First-principles data

Formula; Functional; Result
normal spinel MgIn2S4(100)/tetragonal NiSi3P4(100) interface; r²SCAN+rVV10; minimum interfacial distance 2.60 Å
cubic CdSe(110)/cubic ZnTe(110) interface; r²SCAN+rVV10; "minimum interfacial distance 2.45 Å; interface dipole 0.05 eV"
B1 NdTe(100)/cubic BP(100) interface; r²SCAN+rVV10; minimum interfacial distance 2.41 Å
hexagonal CuS(0001)/rhombohedral Bi2Te3(0001) interface; r²SCAN+rVV10; minimum interfacial distance 2.80 Å
Fm-3m TaN(100) on F-43m BAs(100); r²SCAN+rVV10; "minimum interfacial distance 1.54 Å; interface dipole -1.57 eV"
P3121 BiPO4(10-10) on P21/m V2O5(001); r²SCAN+rVV10; minimum interfacial distance 2.60 Å
P63mc MoN(10-10) on Fm-3m NiO(100); r²SCAN+rVV10; minimum interfacial distance 1.89 Å
hexagonal CuS(0001)/cubic CdS(110) interface; r²SCAN+rVV10; "minimum interfacial distance 2.32 Å; interface dipole 0.21 eV"